Cu1 Pt1 Zr4(110) surface (P4/mmm, tetragonal), film 9.3 angstroms in thickness | DFT (r2SCAN) | γ_surf 1.80 J m-2
Si7 Ti10 (P-31m, trigonal) | PBEsol+DMFT | largest long-lived d-shell local moment in the paramagnetic state 0.163 μB | largest instantaneous d-shell magnetic moment 1.645 μB
Ba5BiSbO2 (Cm) | DFT (r2SCAN) | average volume per atom 34.6 A^3/atom
Al1 Mg5 Pt6 (Immm, orthorhombic) | r2SCAN+SOC (remark: doubtful: it includes the strain energy of another functional's geometry) | ΔHf -0.92 eV per atom
Cr1 Se8 V3 (R-3m, rhombohedral), 2D sheet, layer count 1 | vdW-DF-C09 | WF 5.37 eV
Au1 Bi1 Te1, (001) slab, approximately 10 Å thick, indexed in the unit cell of the ordered structure | DFT (LDA) | WF 4.37 eV
Al2 Cu4 Sc1 Ti1 (I41/amd, tetragonal) | DFT (r2SCAN) | average volume per atom 14.0 A^3/atom
Al2 Ga1 N2 P1 (P3m1, trigonal), C_N (site 1 of 4), C doping level: 25% | hybrid DFT (HSE06) | mean density of states in a window of roughly ±0.4 eV centred on EF 0.117 states/eV per atom
La1 Mg3 Rh8 (Cm, monoclinic), Mg_Rh^× (site 4 of 4), 36-atom supercell, elemental reference states | DFT (PBEsol) | formation energy -0.30 eV
Ca1 Ga3 Mg1 (I-4m2, tetragonal) | MACE-MPA-0 (machine-learned potential) (remark: without LO-TO splitting) | highest phonon wavenumber at q = 0 (without LO–TO splitting) 233 1/cm
Cl6 La1 Na3 (R-3, rhombohedral), V_Na^× (site 1 of 2), 30-atom simulation cell | N12 | computed largest spacing between adjacent energy levels near the Fermi level 3.506 eV | computed gap between the highest occupied and lowest unoccupied levels 0.000 eV
Cd2Zn2S3Se (Fmm2) | DFT (PBEsol) | bulk modulus K 66 GPa
Cu4 Ni1 Pt4, (001) slab, approximately 7 Å thick, indexed in the unit cell of the ordered structure | DFT (r2SCAN) | computed bandgap energy 0.00 eV
cinnabar-phase CdTe, Zn_Cd, 1 out of 12 | DFT (PBEsol) | computed gap between the highest occupied and lowest unoccupied levels 0.118 eV
C11b Cr2Al (I4/mmm, tetragonal), Au_Cr, 1 out of 18 | SevenNet-0 (machine-learned potential) | ΔE_sub 0.42 eV
Bi2 Hf4 P1 Sb1 (P-3m1, trigonal), Zr_Hf (3-fold site), Zr doping level: 25% | WC | mean density of states in a window of roughly ±0.4 eV centred on EF 0.332 states/eV per atom